Simulation summary

Within r2SCAN+rVV10, monoclinic ScCuSeS (C2/m, monoclinic) is found to have a magnetic moment of 0.00 Bohr magnetons per atom.

NiAs-type NiTe was studied in r2SCAN meta-GGA, where its D_calc equals 8.36 g/cm3, its energy relative to the most stable decomposition products equals 46 meV per atom, its atomisation energy per atom equals 3.61 eV per atom and its density of states at the Fermi energy equals 0.62 per eV per atom. Experimentally, it has a density of 8.47 g/cm³ (imgreite, calculated from X-ray cell) and a cohesive energy of 660 kJ/mol (heats of formation).

A neutral In vacancy in CdIn2S4 (Fd-3m) was studied in r2SCAN meta-GGA, where its vacancy-induced change in total magnetic moment equals 1 μB.

Within r2SCAN+rVV10, without spin-orbit coupling, at 300 K, tetragonal BeHg3Se4 (I-42m, tetragonal) is found to have an electron density-of-states effective mass of 0.04 m₀ and a hole DOS mass of 1.06 m₀.

Within r2SCAN, against HSE06's band edges, O vacancy in PbZrO3 (Amm2) is found to have an oxygen-vacancy donor ionization energy (E_C − E_D) of 0.86 eV, a depth of the defect's deepest level from the nearer band edge of 0.86 eV and an acceptor level above the VBM of 3.48 eV.

Within r2SCAN meta-GGA, tetragonal LaLiN (P4/nmm, tetragonal) is found to have a shear modulus μ of 30 GPa and a modulus of elasticity of 76 GPa.

Within HSEsol, SrMg3Cd8Te12 (P1) is found to have a magnetic moment of 0.00 Bohr magnetons per atom.

Within r2SCAN meta-GGA, orthorhombic GaHo3S6 (Cmc21, orthorhombic) is found to have an optical dielectric constant calculated with r2SCAN of 6.02.

monoclinic Cu4ScRh3S8O32 (C2/m, monoclinic) was studied in HSE06 hybrid DFT, where its ΔE_f equals -1.31 eV per atom.

Zr2Nb2C3 (C2/m) was studied in r2SCAN meta-GGA, where its magnetic moment equals 0.00 Bohr magnetons per atom.

Within r2SCAN+rVV10, NiCd15Sn16As24P8 (P1) is found to have a site magnetic moment (max.) of 1.07 μB, a μ_0M_s of 0.00 T and a magnetic energy difference ΔE = E_other − E_FM (lowest-energy other order) of -6 meV per magnetic atom.

Sc3SnN2 (P63/mmc) was studied in r2SCAN meta-GGA, where its incompressibility equals 138 GPa.

monoclinic K2BaU2O19As2Se2 (C2/c, monoclinic) (non-spin-polarized) was studied in r2SCAN+rVV10, where its D_calc equals 4.91 g/cm3 and its atomisation energy per atom equals 4.95 eV per atom.

Within r2SCAN meta-GGA, the (310) surface of tetragonal Ga2Ag4Ba (I4/mmm, tetragonal) is found to have a work function of 2.78 eV.

Within r2SCAN meta-GGA, the (311) surface of LuB12 (Fm-3m) is found to have a surface formation energy of 3.01 J/m².

Within r2SCAN+rVV10, monoclinic NbZrSe4 (P2/m, monoclinic) is found to have a ΔE_f of -1.23 eV per atom.

Within HSE06 hybrid DFT, α-quartz-type BPO4 is found to have a calculated energy gap of 9.43 eV.

Within r2SCAN for the defects, against the other code's G0W0 band edges, cubic Lu2O3 (Ia-3, cubic) is found to have a p-type pinning level above the G0W0 valence band edge of 0.94 eV and an n-type Fermi-level limit below the G₀W₀ conduction band edge of -0.26 eV.

hexagonal PtSrSb (P-6m2, hexagonal) was studied in r2SCAN meta-GGA, where its D_calc equals 8.29 g/cm3, its energy relative to the most stable decomposition products equals 6 meV per atom, its atomisation energy per atom equals 4.42 eV per atom and its density of states at the Fermi energy equals 0.46 per eV per atom.

Within the study of adsorption in HSE06 (starting from r2SCAN+rVV10's structures), the (150) surface of orthorhombic Ge2Te2Se (Cmc21, orthorhombic) is found to have a HSE06 adsorption energy of O of 1.31 eV, a HSE06 adsorption energy of S of 0.36 eV and a HSE06 adsorption energy of O relative to that of S of 0.95 eV.

monoclinic RhCu8Ag4P3S16 (Cm, monoclinic) was studied in r2SCAN meta-GGA, where its V/N equals 18.6 Å³ per atom.

Within r2SCAN meta-GGA, hexagonal Ag5Na (P6/mmm, hexagonal) is found to have a calculated energy gap of 0.00 eV.

orthorhombic Al20ScGd11O48 (F222, orthorhombic) was studied in r2SCAN meta-GGA (remark: the magnetic order is undecided), where its site magnetic moment (max.) equals 6.88 μB, its μ_0M_s equals 0.09 T and its magnetic energy difference ΔE = E_other − E_FM (lowest-energy other order) equals -1 meV per magnetic atom.

Within HSE06 hybrid DFT, monoclinic Ta3BiO9 (P21/m, monoclinic) is found to have a calculated minimum vertical gap between the valence and conduction bands of 4.31 eV and a bandgap calculated with spin–orbit coupling (SOC) of 4.03 eV.

rhombohedral Al2Sr3O6 (R-3c, rhombohedral) was studied in r2SCAN+rVV10 (remark: with most of the surface rearranged), where its area-averaged γ of the equilibrium crystal shape (ECS) equals 1.37 J/m², its surface area fraction of the dominant form on the equilibrium crystal shape equals 27 %, its equilibrium crystal shape (ECS) flatness equals 1.001, its elongation of the Wulff shape equals 1, its sphericity of the equilibrium crystal shape equals 0.95 and its nanoparticle formation energy (size 5 nm) equals -3.075 eV per atom.

Within RPBE, the (201) surface of LiTi3O6 (Cm) is found to have an E_ad of H using RPBE of 0.18 eV.

monoclinic PdSe2O5 (C2/c, monoclinic) was studied in HSE06 hybrid DFT, where its calculated energy gap equals 2.86 eV.

Within HSE06 hybrid DFT, tetragonal Au2PbF8 (I422, tetragonal) is found to have a calculated minimum vertical gap between the valence and conduction bands of 4.20 eV.

orthorhombic SnCa2O4 (Pbam, orthorhombic) was studied in DFT (PBEsol), where its ΔE_f equals -2.58 eV per atom.

Within RPBE, the (010) surface of orthorhombic CoMgSi2 (Cmcm, orthorhombic) (remark: on (010), with the saddle 0.33 eV below the gas) is found to have an activation barrier E_a for dissociating gaseous H2O on the surface, calculated with the RPBE functional of 0.00 eV.

rhombohedral ScSb3Te6 (R-3m, rhombohedral) was studied in r2SCAN+rVV10, where its calculated offset of the lowest direct gap above the band gap E_g in a free-standing single layer equals 0.23 eV, its single-layer E_vac − E_VBM (E_vac − E_F for a metal) equals 5.30 eV, its work function difference ΔΦ between the two faces of a free-standing layer equals 0.00 eV, its calculated E_g(monolayer) − E_g(bulk) equals 0.16 eV and its net sheet magnetisation of a free-standing layer equals 0 μB per nm².

Within r2SCAN+rVV10, the (10-14) surface of rhombohedral YKTe2 (R-3m, rhombohedral) is found to have an E_vac − E_CBM (semilocal DFT) of 3.14 eV and an IE (semilocal DFT) of 4.73 eV.